Computed values

| formula | space group | system | functional | result |
|---|---|---|---|---|
| Co6GaAl5 | Cmmm | -0.5% biaxial strain in the (001) plane | optPBE-vdW | density of states N(E) averaged over approximately EF ± 0.4 eV 0.512 states/eV per atom |
| Sn3C4 | C2/m, monoclinic | - | AM05 | density of states N(E) averaged over approximately EF ± 0.4 eV 0.084 states/eV per atom |
| Nb2WMoCo8 | P3m1 | - | DFT-LDA | density of states N(E) averaged over approximately EF ± 0.4 eV 1.534 states/eV per atom |
| Zr2Sn | P63/mmc, hexagonal | in the unit cell of Ti2Sn | SevenNet-0 (machine-learned potential) | arithmetic mean of the Voigt and Reuss shear moduli 53.85 GPa; polycrystalline Young's modulus (Hill) 150.6 GPa; elastic modulus C11 359.5 GPa; elastic modulus C12 260.9 GPa; elastic modulus C13 145.0 GPa; elastic modulus C33 402.1 GPa |